DFT-r2SCAN run on Sr3Zn2Si2 (space group C2/m) finished: interband contribution to ε_2 at 0.5 eV = 30, interband contribution to ε_2 at 0.75 eV = 20, interband contribution to ε_2 at 1 eV = 15, interband contribution to ε_2 at 1.25 eV = 9.8, interband contribution to ε_2 at 1.5 eV = 12, interband contribution to ε_2 at 2 eV = 14
DFT-r2SCAN run on Hf5TiC5 (space group C2/m, No. 12) finished: interband contribution to ε_2 at 0.5 eV = 32, interband contribution to ε_2 at 0.75 eV = 19, interband contribution to ε_2 at 1 eV = 17, interband contribution to ε_2 at 1.25 eV = 19, interband contribution to ε_2 at 1.5 eV = 20, interband contribution to ε_2 at 2 eV = 21
DFT-r2SCAN run on LaNiSi (space group P2_1/c, No. 14) finished: interband contribution to ε_2 at 0.5 eV = 59, interband contribution to ε_2 at 0.75 eV = 38, interband contribution to ε_2 at 1 eV = 28, interband contribution to ε_2 at 1.25 eV = 27, interband contribution to ε_2 at 1.5 eV = 23, interband contribution to ε_2 at 2 eV = 18
DFT-r2SCAN run on BaHg4F12 (space group Im-3m, No. 229) finished: interband contribution to ε_2 at 0.5 eV = 7.1, interband contribution to ε_2 at 0.75 eV = 1.7, interband contribution to ε_2 at 1 eV = 0.57, interband contribution to ε_2 at 1.25 eV = 0.25, interband contribution to ε_2 at 1.5 eV = 0.14, interband contribution to ε_2 at 2 eV = 0.38